Simulation summary

[vdW-DF2] RbKCa₂Sb₂ (rubidium potassium calcium antimonide) (P4mm): average electron effective mass = 0.21 m₀
[DFT-r2SCAN] Ag₄Ge₂S₄TeSe (Cm): average electron effective mass = 0.14 m₀
[DFT-r2SCAN] Ag₂GaAlO₄ (silver gallium aluminum oxide) (I4̄): average electron effective mass = 0.29 m₀
[HISS] K₂MnHgCl₆ (potassium manganese mercury chloride) (P1̄) (remark: not the ground state): average electron effective mass = 0.58 m₀
[DFT (LDA)] intermetallic Hf₂Pt₂GaBi (I4̄2d): average electron effective mass = 0.69 m₀
[TM] Ag₃CuN₄C₄O₄ (P1̄): average electron effective mass = 0.74 m₀
[HSEsol] TaCaNO₂ (I4/mcm): average electron effective mass = 0.35 m₀
[DFT (LDA)] Ga2Al3As4Sb (Imm2): average electron effective mass = 0.06 m₀
[DFT-r2SCAN] BiBaLiI₃Cl₃ (P1) (remark: doubtful): average electron effective mass = 0.58 m₀
[DFT-r2SCAN] Ga₂Al₅N₇ (gallium aluminum nitride) (C2/m): average electron effective mass = 0.42 m₀
[DFT-PBEsol] RbGeH₃ (P2₁/m): average electron effective mass = 0.77 m₀
[HSE12s] Cu₂MoSe₄ (copper molybdenum selenide) (I4̄2m): average electron effective mass = 1.17 m₀
[DFT-r2SCAN] Cd₃BPO₇ (Cm): average electron effective mass = 0.41 m₀
[vdW-DF] SnF₃ (tin fluoride) (Fm3̄m): average electron effective mass = 0.50 m₀
[rVV10] RhTeBr (P2₁/m) (remark: doubtful: the gap is so narrow that the bands may be inverted): average electron effective mass = 0.35 m₀
[DFT-r2SCAN] Rb2MgZn2Se4 (C2/m): average electron effective mass = 0.22 m₀
[DFT-r2SCAN] SnGeS2Se2 (P21/m), sheet, 3 layers (remark: doubtful): average electron effective mass = 0.31 m₀
[mTASK] TeP2O6F2 (P-3) (remark: doubtful): average electron effective mass = 1.73 m₀
[DFT-PBEsol] HgCd₃MgSeTe₄ (Cm): average electron effective mass = 0.05 m₀
[DFT-PBEsol] Au₄SiGeO₆ (P1) (remark: doubtful: two programs disagree under PBEsol): average electron effective mass = 0.77 m₀
[DFT-PBEsol] CsRbNb₂N₄ (cesium rubidium niobium nitride) (F4̄3m): average electron effective mass = 0.33 m₀
[DFT-PBEsol] SnZrSiGeO₈ (I4̄m2): average electron effective mass = 0.40 m₀
[DFT-PBEsol] InGaAl₂S₆ (indium gallium aluminum sulfide) (R3): average electron effective mass = 0.15 m₀
[DFT-PBEsol] Fr4NaAg3S4 (C2/m): average electron effective mass = 0.63 m₀